First-principles data

Calculations on an ordered monolayer of the thiol C10H5F17S (R-SH → RS* + ½ H2, R = 1H,1H,2H,2H-perfluorodecyl) on Cu(100) (clean surface) (1-molecule cell, 2.63 molecules/nm²) with rev-vdW-DF2 (remark: this kind of calculation missed its lab check; without the metal adatoms that real thiolates bind) yield a monolayer thickness (from the uncoated surface's top atom to the molecules', not counting H) of 11.3 Å. Calculations on an ordered monolayer of the thiol C11H22S (R-SH → RS* + ½ H2, R = undec-10-enyl) on W(110) (clean surface) (2-molecule cell, 4.04 molecules/nm²) with rev-vdW-DF2 (remark: this kind of calculation missed its lab check) yield a monolayer thickness (from the uncoated surface's top atom to the molecules', not counting H) of 12.1 Å. Calculations on an ordered monolayer of the thiol C10H5F17S (R-SH → RS* + H*, R = 1H,1H,2H,2H-perfluorodecyl, H* on a surface anion) on pristine α-Al₂O₃(0001) (2-molecule cell, 2.04 molecules/nm²) with rev-vdW-DF2 (remark: this kind of calculation missed its lab check; a surface atom has sunk, which raises the work function, and another form may be as low) yield a monolayer thickness (from the uncoated surface's top atom to the molecules', not counting H) of 9.7 Å. Calculations on an ordered monolayer of the thiol C11H24S (R-SH → RS* + ½ H2, R = undecyl) on bare Ru(0001) (5.29 molecules per nm², 1 per cell) with rev-vdW-DF2 (remark: this kind of calculation missed its lab check) yield a monolayer thickness (from the uncoated surface's top atom to the molecules', not counting H) of 16.1 Å.